Simulation summary

[GGA-PBEsol] AlLaGe2(001) slab (space group Cmcm, orthorhombic), slab thickness = 11.8 Å: surface energy per unit area = 0.64 J m-2
[r2SCAN+rVV10] Sn4Rh3(100) slab (space group C2/m, monoclinic), slab thickness = 18.8 Å: WF = 4.31 eV
[M06] GaRuF6 (space group R-3, rhombohedral) (remark: doubtful): theoretical maximum gap around the Fermi energy = 3.459 eV
[AM05] RuVNb4 (space group P4/mmm, tetragonal), substitutional Cu impurity at the Ru site, 1-in-4 replacement (remark: doubtful: it includes the strain energy of another functional's geometry): substitution energy E_sub = 1.60 eV
[HSE06] Mo2NbTa3(110) slab (space group P4/mmm, tetragonal), slab thickness = 9.1 Å: D(E) averaged from about 0.2 eV below to about 0.2 eV above EF = 0.750 states/eV per atom
[r2SCAN-L] Al2PtRu (space group P4/mmm, tetragonal): D(E) averaged from about 0.4 eV below to about 0.4 eV above EF = 0.198 states/eV per atom
[r2SCAN+SOC] Nb3B2(101) slab (space group P4/mbm, tetragonal), slab thickness = 7.2 Å: WF = 3.68 eV; vs measured: Nb3B2 (P4/mbm): work function 3.3 eV (thermionic emission)
[HISS] CaCs2I4(100) slab (space group I4/mmm, tetragonal), slab thickness = 9.1 Å: electron affinity (EA) = 1.54 eV